Task: estimate the GGA-PBE result for rhombohedral barium metatitanate ((0001) plane strained biaxially by +3%, remaining dimensions unchanged) (remark: doubtful: the result may have an error that comes from the set-up or the analysis).
Answer: directionally averaged hole effective mass (harmonic mean) 1.501 m0

Q: What does MACE-MPA-0 (machine-learned potential) give for PbSi5C3Ge3 [#156]?
A: The cell volume per atom is 16 Å³ per atom.

Q: What does GGA-PBEsol give for cubic sodium tetraselenoantimonate [#217] (ε_biax = -1% in the (001) plane)?
A: The computed band-gap energy is 0.8 eV.

Task: estimate the GGA-PBE result for Cu2SiO4 [#141] (ε_biax = +2.4% in the (001) plane).
Answer: DOS near EF (about ±0.4 eV) 0.203 states/eV per atom, spin polarisation near the Fermi level -8.38 %, highest spin moment of any atom 0.590 μ_B and mean in-plane stress σ∥ (positive = tensile) 5.691 GPa

Q: What does PBEsol+U give for Mn2CO [P-6m2] (remark: doubtful)?
A: The cell volume per atom is 11 Å³ per atom.

Q: What does GGA-PBEsol give for TlCsAs2F12 [#2] (ε_biax = -2.4% in the (001) plane)?
A: The cell volume per atom is 16 Å³ per atom.

Q: What does HSE06@PBE give for a two-dimensional (2D) nanosheet of tellurium(IV) oxide?
A: The computed band-gap energy is 3.7 eV.

Task: estimate the GGA-PBE result for Li2TaNbO6 [Pmm2].
Answer: directionally averaged hole effective mass (harmonic mean) 1.662 m0

Q: What does GGA-PBE give for ordered KTa0.5Nb0.5O3 [#123] (remark: doubtful: it includes the strain energy of another functional's geometry)?
A: The formation energy is -2.6 eV/atom.

Q: What does LDA give for FeMnAs [#129] (remark: doubtful: it includes the strain energy of another functional's geometry)?
A: The formation energy is -0.2 eV/atom.

Task: estimate the GGA-PBE result for B4Ge [#166] (remark: doubtful: it includes the strain energy of another functional's geometry).
Answer: formation energy 0.3 eV/atom

Q: What does PET-OMat-S (machine-learned potential) give for Ni2NCl [P3m1]?
A: The cell volume per atom is 13 Å³ per atom.

Task: estimate the GGA-PBEsol result for In2FeNiSm [#119].
Answer: magnetic moment 1.6 μB per atom

Task: estimate the GGA-PBE result for KLaBi [I4/mmm].
Answer: unit cell dimension a 5.175 angstrom, c-axis lattice parameter 18.83 angstrom, mass density 5.097 g cm⁻³, mean nearest-neighbour (NN) spacing 3.514 angstrom, shortest bond length from Bi to its first coordination sphere 3.404 angstrom and longest center-to-vertex distance in the Bi coordination polyhedron 3.869 angstrom

Task: estimate the GGA-PBEsol result for gallium orthoniobate [#26] (remark: doubtful).
Answer: electron band mass 2.40 m0

Task: estimate the PET-OMat-S (machine-learned potential) result for WTiTe8 [#89].
Answer: bulk modulus 32 GPa